Computed values

- PaVI6 (P-31m, No. 162): r2SCAN+U+rVV10 occupied I 5p band center relative to the valence band maximum -2.92 eV
- Cs3Na2PuCl9 (P-3m1, No. 164): r2SCAN+U occupied Cl 3p band center relative to the valence band maximum -1.79 eV
- Cs3Ta2Ni3S8 (C2): r2SCAN+rVV10 occupied S 3p band center relative to the valence band maximum -3.67 eV
- CuInSeS (Cc): DFT (r2SCAN) occupied Se 4p band center relative to the valence band maximum -3.58 eV, n(S 3p) per atom summed over filled states 4.8, occupied S 3p band center relative to the valence band maximum -4.16 eV
- Tl2MnCl4 (P21/m, No. 11): r2SCAN+U+rVV10 occupied Cl 3p band center relative to the valence band maximum -1.98 eV
- Cs5Am2S4AtCl8 (Immm, No. 71): r2SCAN+rVV10 occupied S 3p band center relative to the valence band maximum -2.90 eV, n(At 6p) per atom summed over filled states 5.7, occupied At 6p band center relative to the valence band maximum -0.38 eV, n(Cl 3p) per atom summed over filled states 5.5, occupied Cl 3p band center relative to the valence band maximum -2.11 eV
- KAu2PuBr8 (P-1, No. 2): r2SCAN+rVV10 occupied Pu 5f band center relative to the valence band maximum -1.48 eV, n(Br 4p) per atom summed over filled states 5.3, occupied Br 4p band center relative to the valence band maximum -2.10 eV
- RbNa2AsS4 (I-42m, No. 121): r2SCAN+rVV10 occupied S 3p band center relative to the valence band maximum -1.42 eV
- La3AgGeSe7 (P63, No. 173): r2SCAN+rVV10 occupied Ge 4s band center relative to the valence band maximum -9.45 eV, n(Ge 4p) per atom summed over filled states 2.3, n(Se 4p) per atom summed over filled states 4.6, occupied Se 4p band center relative to the valence band maximum -2.13 eV
- RbSrPuCl6 (P-31c, No. 163): r2SCAN+U occupied Cl 3p band center relative to the valence band maximum -2.66 eV
- InCr3Se3 (P63/m, No. 176): DFT (r2SCAN) occupied Se 4p band center relative to the valence band maximum -3.29 eV
- BaGeTe2 (C2/c, No. 15): r2SCAN+rVV10 occupied Te 5s band center relative to the valence band maximum -10.26 eV, n(Te 5p) per atom summed over filled states 4.8, occupied Te 5p band center relative to the valence band maximum -1.66 eV
- LaAuSnTe3 (P21/m): r2SCAN+rVV10 occupied Sn 5s band center relative to the valence band maximum -5.95 eV, n(Sn 5p) per atom summed over filled states 1.9, n(Te 5s) per atom summed over filled states 1.7, occupied Te 5s band center relative to the valence band maximum -11.35 eV, n(Te 5p) per atom summed over filled states 4.4, occupied Te 5p band center relative to the valence band maximum -2.72 eV
- Rb2Ag2NpS4 (C2/m, No. 12): r2SCAN+rVV10 occupied Np 5f band center relative to the valence band maximum -0.92 eV, n(S 3p) per atom summed over filled states 4.8, occupied S 3p band center relative to the valence band maximum -2.44 eV
- GaNb4Te6Se2 (Imm2, No. 44): r2SCAN+rVV10 occupied Te 5s band center relative to the valence band maximum -11.26 eV, n(Te 5p) per atom summed over filled states 4.2, occupied Te 5p band center relative to the valence band maximum -2.80 eV, n(Se 4p) per atom summed over filled states 4.3, occupied Se 4p band center relative to the valence band maximum -3.29 eV
- K5US5 (C2/m, No. 12): r2SCAN+rVV10 occupied S 3p band center relative to the valence band maximum -1.38 eV
- K3Mn2USe6 (C2/m, No. 12): r2SCAN+rVV10 occupied U 5f band center relative to the valence band maximum -1.32 eV, n(Se 4p) per atom summed over filled states 4.8, occupied Se 4p band center relative to the valence band maximum -2.54 eV
- K3NpSe4 (P2/c, No. 13): r2SCAN+rVV10 occupied Se 4p band center relative to the valence band maximum -1.33 eV
- Ba2EuCl7 (P21/c, No. 14): r2SCAN+rVV10 occupied Cl 3p band center relative to the valence band maximum -1.39 eV
- LiAcSbH (P3m1, No. 156): DFT (r2SCAN) occupied Sb 5p band center relative to the valence band maximum -1.16 eV, n(H 1s) per atom summed over filled states 1.2, occupied H 1s band center relative to the valence band maximum -3.07 eV
- K2LiEuCl6 (Fm-3m, No. 225): r2SCAN+rVV10 occupied Cl 3p band center relative to the valence band maximum -1.37 eV
- Ba3YAs3 (P21/c, No. 14): r2SCAN+rVV10 occupied As 4p band center relative to the valence band maximum -0.77 eV
- SrLaCuS3 (Cmcm): DFT (r2SCAN) occupied S 3p band center relative to the valence band maximum -2.49 eV
- LiBaCeBr6 (P-31c, No. 163): r2SCAN+U occupied Br 4p band center relative to the valence band maximum -2.28 eV
- TlDySiS4 (P21/m): r2SCAN+rVV10 occupied S 3p band center relative to the valence band maximum -2.10 eV
- CsCrP2Se3S4 (C2): r2SCAN+rVV10 occupied Se 4p band center relative to the valence band maximum -2.34 eV, n(S 3p) per atom summed over filled states 4.6, occupied S 3p band center relative to the valence band maximum -2.59 eV
- CeFe2Cl8 (C2/m, No. 12): r2SCAN+U+rVV10 occupied Cl 3p band center relative to the valence band maximum -2.62 eV
- CaPbHgCl6 (P-31c, No. 163): r2SCAN+rVV10 occupied Cl 3p band center relative to the valence band maximum -1.83 eV
- Tl3Sc3USe8 (R-3m, No. 166): r2SCAN+rVV10 occupied U 5f band center relative to the valence band maximum -0.70 eV, n(Se 4p) per atom summed over filled states 4.6, occupied Se 4p band center relative to the valence band maximum -2.68 eV
- CsZn2PuBr8 (R-3, No. 148): r2SCAN+U occupied Pu 5f band center relative to the valence band maximum -0.62 eV, n(Br 4p) per atom summed over filled states 5.5, occupied Br 4p band center relative to the valence band maximum -1.68 eV
- InIrSe3 (C2/m, No. 12): r2SCAN+rVV10 occupied Se 4p band center relative to the valence band maximum -3.45 eV
- KLaMgBr6 (P-31c, No. 163): r2SCAN+rVV10 occupied Br 4p band center relative to the valence band maximum -0.99 eV